an N vacancy near the interface of Si3N4 on the polar faces of Al0.25Ga0.75N, 1.8 Å into the amorphous Si3N4 from interface 2, the N face, (000-1), of Al0.25Ga0.75N against Si3N4, at a site bonded to 3 Si, Fermi level at the VBM of Al0.25Ga0.75N, against N2 molecules / HSE (remark: one site in one model; not checked against measurements) / formation energy (charge +3) -2.82 eV / formation energy (charge +2) -1.58 eV / formation energy (charge +1) 0.33 eV / formation energy (charge -1) 5.36 eV
an O vacancy in amorphous In-Zn oxide (In:Zn = 2:1), mean over 3 sites with 2 In + 1 Zn around the O site, Fermi level at the conduction band minimum, against ½O2 / HSE (remark: a learned potential made the glass; not checked against measurements) / formation energy (charge +2) 1.76 eV
adsorbed RuH2(PF3) on the Al-terminated (100) surface of RuAl at a preadsorbed Al coverage of 7.4 atoms nm⁻², 1.07 nm² surface supercell / r2SCAN+rVV10//rev-vdW-DF2 (remark: the same calculation in rev-vdW-DF2 missed its lab check on clean surfaces) / formation energy (against Ru(s), HF(g), PH3(g) and H2(g)) -4.76 eV / change in adsorption energy from the clean surface (positive if weaker) -1.14 eV
CoH(PF3) on Co/Si-terminated CoSi(100) / RPBE//rev-vdW-DF2 (remark: the same calculation in rev-vdW-DF2 missed its lab check) / formation energy (against Co(s), HF(g), PH3(g) and H2(g)) -1.85 eV
H_i near the m-HfO2(001)/a-SiO2 interface, 0.5 Å into the amorphous SiO2 from interface 1, bonded to 1 O at charge +1, bonded to 2 Hf at charge -1, Fermi level at the VBM of monoclinic HfO2, against H2 molecules / r²SCAN (remark: one site in one model; its depth differs with its charge; not checked against measurements) / formation energy (charge -1) 4.02 eV
N_O defect in a-Ga-Zn-O (Ga/Zn = 2/1), O site, originally CN = 4 with r(O–Ga) = 1.85, 2.03 Å and r(O–Zn) = 2.12, 2.15 Å, EC − EF = 0, w.r.t. ½N2 and ½O2 / DD-PBE0 (remark: a learned potential made the glass; not checked against measurements, and a related check on crystals missed; a single hole may be bound too weakly; one site in one model) / formation energy (charge 0) 4.72 eV
atomic Ti adsorbed on Si-terminated C54-TiSi2(111) precovered with 2.2 Ti(Cp) per nm², 1.82 nm² cell / optB88-vdW//rev-vdW-DF2 (remark: the same calculation in rev-vdW-DF2 missed its lab check on clean surfaces; the program warned about an electronic state) / formation energy (against Ti(s)) 0.13 eV
CHCCCH2CHC adsorbed on Rh(211) / RPBE//rev-vdW-DF2 (remark: the same calculation in rev-vdW-DF2 missed its lab check) / formation energy (against CH4(g) and H2(g)) 7.58 eV
interstitial F in amorphous In-Ga-Zn-O with an In:Ga:Zn atomic ratio of 2:1:2, site occupied as fluoride at defect charge -1, F lying 2.07 Å from one Zn and 2.12 and 2.48 Å from two In cations, electron chemical potential at the CBM, ½F2 reference state / r²SCAN (remark: a learned potential made the glass; not checked against measurements; one site in one model) / formation energy (charge -1) -3.01 eV
Mo(111) with adsorbed cyclo-C(CC)CCHCHCHCH / RPBE//rev-vdW-DF2 (remark: the same calculation in rev-vdW-DF2 missed its lab check) / formation energy (against CH4(g) and H2(g)) 9.67 eV
SiBrCl adsorbed on the Si-terminated (10-11) surface of hexagonal MoSi2 / optB88-vdW//rev-vdW-DF2 (remark: the same calculation in rev-vdW-DF2 missed its lab check; some starts fell apart, so it may be short-lived) / formation energy (against HCl(g), SiH4(g), HBr(g) and H2(g)) -2.67 eV
Sc(C2H5)Br2 on Al/Sc-terminated Al3Sc(111) / r2SCAN+rVV10//rev-vdW-DF2 (remark: the same calculation in rev-vdW-DF2 missed its lab check) / formation energy (against Sc(s), HBr(g), CH4(g) and H2(g)) -4.45 eV
surface-bound Al(CH3)Cl on aluminum-terminated Al3Ti(110) / optB88-vdW//rev-vdW-DF2 (remark: the same calculation in rev-vdW-DF2 missed its lab check) / formation energy (against Al(s), CH4(g), HCl(g) and H2(g)) -1.81 eV
CCOH on the (10-15) surface of ruthenium / r2SCAN+rVV10//rev-vdW-DF2 (remark: the same calculation in rev-vdW-DF2 missed its lab check) / formation energy (against CH4(g), H2O(g) and H2(g)) 2.04 eV
F_O defect in a-In-Ga-O (In/Ga = 2/1), oxygen position formerly bound to gallium (1.83 Å) and indium (2.03, 2.11 Å), electron chemical potential at the CBM, atomic references ½F2 and ½O2 / r²SCAN (remark: a learned potential made the glass; not checked against measurements; one site in one model) / formation energy (charge +1) -1.17 eV
N on O's site in amorphous In-Ga oxide (In:Ga = 1:2), at an O site originally bonded to Ga at 1.79 Å, Ga at 1.83 Å, Fermi level at the conduction band minimum, against ½N2 and ½O2 / HSE06 (relaxed in HSE06) (remark: a learned potential made the glass; not checked against measurements, and a related check on crystals missed; one site in one model) / formation energy (charge +1) 5.43 eV / formation energy (charge 0) 4.60 eV / formation energy (charge -1) 3.56 eV
F interstitial in amorphous In-Ga-O (In:Ga = 3:1), fluoride site in the -1 state, F–cation distances 2.13 Å (In), 2.22 Å (In), 2.33 Å (Ga), EF at the CB edge, w.r.t. ½F2 / DD-PBE0 (remark: a learned potential made the glass; not checked against measurements; one site in one model) / formation energy (charge -1) -3.09 eV
oxygen vacancy near the a-Al2O3/a-InGaZnO4 interface, site with 2 In and 2 Zn neighbors in amorphous InGaZnO4, 1.6 Å away from interface 2, electron chemical potential at the a-InGaZnO4 VBM, with respect to O2 molecules / HSE (remark: one site in one model; not checked against measurements) / formation energy (charge 0) 3.58 eV
Ti(CH2)(CH3)Cp2 adsorbed on N/Ti-terminated TiN(100) / rev-vdW-DF2 (remark: this method missed its lab check) / formation energy (against Ti(s), CH4(g) and H2(g)) 11.30 eV
O interstitial in amorphous In-Zn-O (In:Zn = 1:2), at a site where it rests at charge 0 as a peroxide ion, with O bonded to Zn at 2.04 Å, Zn at 2.05 Å, Zn at 2.11 Å, and O bonded to Zn at 2.01 Å, Zn at 2.02 Å, Fermi level at the conduction band minimum, against ½O2 / r²SCAN (remark: a learned potential made the glass; not checked against measurements, and a related check on crystals missed; one site in one model) / formation energy (charge 0) 0.29 eV
interstitial O in amorphous In-Ga-Zn-O with an In:Ga:Zn atomic ratio of 3:1:2, at a site where it rests at charge 0 as a peroxide ion, with O bonded to Ga at 1.95 Å, Zn at 2.38 Å, and O bonded to Zn at 1.98 Å, In at 2.40 Å, In at 2.50 Å, Fermi level at the conduction band minimum, against ½O2 / HSE (remark: a learned potential made the glass; not checked against measurements, and a related check on crystals missed; one site in one model) / formation energy (charge 0) 0.54 eV
SiH2/HfSi(210) adsorption system (Si-terminated surface, crystal axes chosen so that b < c < a) / RPBE//rev-vdW-DF2 (remark: the same calculation in rev-vdW-DF2 missed its lab check) / formation energy (against SiH4(g) and H2(g)) -0.29 eV
Ti(CH3NCH2)/TiSi(210) adsorption system (Si-terminated surface, crystal axes chosen so that b < c < a) / r2SCAN+rVV10//rev-vdW-DF2 (remark: the same calculation in rev-vdW-DF2 missed its lab check) / formation energy (against Ti(s), CH4(g), NH3(g) and H2(g)) 1.99 eV
adsorbate cyclo[C(CCH)CHCHCHCH] on a CoAl(110) slab with Al and Co both in the terminating layer / optB88-vdW//rev-vdW-DF2 (remark: the same calculation in rev-vdW-DF2 missed its lab check) / formation energy (against CH4(g) and H2(g)) 7.18 eV
Al(dmap) adsorbed on Al/Ni-terminated NiAl(110), dmap: 1-dimethylamino-2-propoxide / RPBE//rev-vdW-DF2 (remark: the same calculation in rev-vdW-DF2 missed its lab check) / formation energy (against Al(s), CH4(g), H2O(g), NH3(g) and H2(g)) 4.01 eV
CH2CH2I on the (111) surface of iridium / optB88-vdW//rev-vdW-DF2 (remark: the same calculation in rev-vdW-DF2 missed its lab check) / formation energy (against CH4(g), HI(g) and H2(g)) 0.40 eV
Nb(CH3NCH2)(N(CH3)2) on NbSi2(10-12) terminated by silicon / RPBE//rev-vdW-DF2 (remark: the same calculation in rev-vdW-DF2 missed its lab check) / formation energy (against Nb(s), CH4(g), NH3(g) and H2(g)) 3.80 eV
SiH2OC(CH3)(CHC(CH3)(O)) adsorbed on the silicon-terminated (011) surface of IrSi (indexed with b < a < c) / r2SCAN+rVV10//rev-vdW-DF2 (remark: the same calculation in rev-vdW-DF2 missed its lab check; some starts fell apart, so it may be short-lived) / formation energy (against CH4(g), H2O(g), SiH4(g) and H2(g)) 1.74 eV
Al(CH3)Cl on the (111) surface of copper / optB88-vdW//rev-vdW-DF2 (remark: the same calculation in rev-vdW-DF2 missed its lab check) / formation energy (against Al(s), CH4(g), HCl(g) and H2(g)) -1.63 eV
W(cyclo[CCHCHCHCHCH]) adsorbed on Si-terminated tetragonal WSi2(112) / rev-vdW-DF2 (remark: this method missed its lab check) / formation energy (against W(s), CH4(g) and H2(g)) 5.34 eV
oxygen vacancy near the a-HfO2/a-In3GaZn2O8 interface, site with 3 In and 1 Zn neighbors in amorphous In3GaZn2O8, 2.8 Å away from interface 2, electron chemical potential at the a-In3GaZn2O8 VBM, with respect to O2 molecules / HISS (remark: one site in one model; a lower structure may be missing; not checked against measurements) / formation energy (charge +2) -1.23 eV
Cl_O in amorphous In-Ga-Zn-O (In:Ga:Zn = 2:3:1), site-averaged, EF at the CBM, relative to ½Cl2 and ½O2 / r²SCAN (remark: a learned potential made the glass; not checked against measurements; some of its traps are shallow in r2SCAN, and may ionise in a larger cell) / formation energy (charge -1) 3.26 eV